Q: What does DFT (r2SCAN) give for KSr3BiO6 in R-3c, rhombohedral?
A: The formation energy is -2.3 eV per atom.

Task: estimate the DFT (r2SCAN) result for LaScZn2 in P4/mmm, tetragonal.
Answer: formation energy -0.3 eV per atom

Task: estimate the DFT (r2SCAN) result for KBa2Nb3O10 in Cmcm.
Answer: formation energy -3.0 eV per atom

Q: What does DFT (r2SCAN) give for K3Cu3P2 in R-3m, rhombohedral?
A: The formation energy is -0.4 eV per atom.

Task: estimate the rev-vdW-DF2 result for Sr2Bi2IBr in P4/nmm, tetragonal.
Answer: formation energy -1.3 eV per atom

Q: What does DFT (r2SCAN) give for Sr3UN4 in Fmm2?
A: The formation energy is -1.3 eV per atom.

Q: What does DFT (PBEsol) give for LiNi2Al in Fm-3m, cubic?
A: The formation energy is -0.4 eV per atom.

Task: estimate the DFT (r2SCAN) result for K3Al2V3O12 in Ia-3d.
Answer: formation energy -2.7 eV per atom

Task: estimate the DFT (r2SCAN) result for Fe3AgN in Pm-3m, cubic.
Answer: formation energy 0.0 eV per atom

Q: What does DFT (r2SCAN) give for CuBe2GaS4 in I-4, tetragonal?
A: The formation energy is -1.0 eV per atom.

Q: What does r2SCAN+rVV10 give for cubic sodium tetraselenophosphate?
A: The formation energy is -0.9 eV per atom.

Q: What does DFT (r2SCAN) give for Pt2CuGa in P4/mmm, tetragonal?
A: The formation energy is -0.5 eV per atom.

Q: What does r2SCAN+rVV10 give for CsCl-type MgHg?
A: The formation energy is -0.2 eV per atom.
Measurements on it find a formation enthalpy of -56.3 kJ/mol for MgHg (298 K, Knudsen effusion mass spectrometry).

Task: estimate the DFT (r2SCAN) result for LiSr2CuP2 in Pmmn, orthorhombic.
Answer: formation energy -1.0 eV per atom

Task: estimate the DFT (r2SCAN) result for Li6SrRh2 in P6/mmm, hexagonal.
Answer: formation energy 0.0 eV per atom

Task: estimate the DFT (PBEsol) result for Sc2TiIrPt2 in P4mm, tetragonal.
Answer: formation energy -1.0 eV per atom

Task: estimate the DFT (r2SCAN) result for WOs in Pmma (no spin).
Answer: formation energy 0.1 eV per atom

Q: What does DFT (PBE) give for Sc2TcAl in Fm-3m?
A: The formation energy is -0.4 eV per atom.

Task: estimate the DFT (r2SCAN) result for Pb2SbTe in R-3m, rhombohedral.
Answer: formation energy -0.2 eV per atom

Task: estimate the DFT (r2SCAN) result for YZnAl in P6_3mc, hexagonal.
Answer: formation energy -0.5 eV per atom

Q: What does DFT (PBEsol) give for LiCaCd in Imm2, orthorhombic?
A: The formation energy is -0.2 eV per atom.

Q: What does DFT (r2SCAN) give for hafnium molybdate in P-3m1, trigonal?
A: The formation energy is -2.5 eV per atom.

Task: estimate the DFT (r2SCAN) result for Li3RhAl2 in Amm2.
Answer: formation energy -0.4 eV per atom

Task: estimate the DFT (r2SCAN) result for K2ZnTe2 in Ibam, orthorhombic.
Answer: formation energy -1.1 eV per atom